DFT results

According to r²SCAN+rVV10, amorphous hafnium lanthanum aluminum oxide (La/(Hf+La+Al) = 0.29, Al/(Hf+La+Al) = 0.23) (remark: a learned potential made the glass) has an average Z*(Al) of 2.83 e, an average Z*(Hf) of 4.71 e, an average Z*(La) of 4.17 e and an average Z*(O) of -2.37 e.